Calculated properties

Formula & Space group & Case & Method & Remark & Electron affinity χ [eV] & experimental value \\
\hline
Ba$_2$CuP$_2$O$_8$ (001) surface & C2/m, no. 12 & 13.2 Å film & DFT-HSE06 & not the ground state & 3.0 & - \\
AsP & P2$_1$/m, no. 11 & freestanding sheet, 3 layers & r2SCAN+D4 & - & 4.4 & - \\
Pb$_2$CdSSe$_2$ (110) surface & I4mm, no. 107 & 11.9 Å film & DFT (LDA) & - & 4.3 & - \\
MgAg$_2$GeO$_4$ (100) surface & I$\bar{4}$, no. 82 & 12.5 Å film & DFT-HSE06 & - & 5.2 & - \\
MgAgCl$_3$ (001) surface & P2$_1$/m, no. 11 & 17.7 Å film & DFT-PBEsol & - & 4.0 & - \\
ordered Mg$_{0.5}$Cd$_{0.5}$S$_{0.75}$Se$_{0.25}$ (010) surface & Cm, no. 8 & 8.2 Å film & DFT-r2SCAN & - & 3.6 & - \\
SiS & Cmc21 & sheet, 1 layer & HISS & doubtful: this k-mesh is coarse for a metal & 4.5 & - \\
RbCrVCl$_6$ & - & (11$\bar{2}$0)-cut slab, about 9 Å thick, with I for the outermost Cl & DFT-HSE06 & - & 5.4 & - \\
LiSbO$_3$ (11$\bar{2}$0) surface & R$\bar{3}$c, no. 167 & 10.4 Å film & MGGAC & - & 5.9 & - \\
Ag$_2$SeO$_4$ (001) surface & Fddd, no. 70 & 15.7 Å film & HISS & - & 4.6 & - \\
HgSe (100) surface & Pmn2$_1$, no. 31 & 3.9 Å film & mTASK & - & 3.4 & - \\
Ag$_2$S (100) surface & P2$_1$2$_1$2$_1$, no. 19 & 8.8 Å film & DFT-PBEsol & - & 4.2 & Ag2S (P21/c): electron affinity = 3.66 eV \\
BeZnS2 & - & (010) film, about 12 Å thick ({10-10} on the underlying hexagonal axes) & DFT-HSE06 & - & 2.4 & - \\
CuBi$_3$O$_6$ (110) surface & P2/m, no. 10 & 9.5 Å film & DFT-HSE06 & - & 4.7 & - \\
AgGaO2 & Pna21 & (010) surface, 10.6 Å film & DFT-r2SCAN & - & 5.4 & - \\
ZnTiO$_3$ (010) surface & Cmc2$_1$, no. 36 & 13.7 Å film & DFT-r2SCAN & - & 3.7 & - \\
Ag$_2$CdI$_4$ (101) surface & I$\bar{4}$2m, no. 121 & 11.3 Å film & DFT-HSE06 & - & 3.5 & - \\
HfZrS2Te2 & P2/m & sheet, 1 layer & HISS+SOC & - & 5.0 & - \\
LaBS$_3$ (100) surface & P2$_1$/m, no. 11 & 20.1 Å film & LAK & - & 3.8 & - \\
GaAl$_2$N$_3$ (100) surface & I$\bar{4}$m2, no. 119 & 9.4 Å film & r2SCAN+D3(BJ) & - & 3.1 & - \\
IrF$_3$ (11$\bar{2}$0) surface & R$\bar{3}$c, no. 167 & 4.9 Å film & HISS+SOC & - & 5.0 & - \\
Sn$_2$HfF$_8$ & - & neutral tin-site vacancy (VSn) in a sheet, 33-atom cell & HISS & doubtful & 2.2 & - \\
Sr$_3$SSe$_2$ (11$\bar{2}$0) surface & P$\bar{3}$m1, no. 164 & 6.5 Å film & DFT (LDA) & - & 2.4 & - \\
ordered CdS$_{0.2}$Te$_{0.8}$ (11$\bar{2}$0) surface & R3m, no. 160 & 6.8 Å film & DFT (LDA) & - & 4.1 & - \\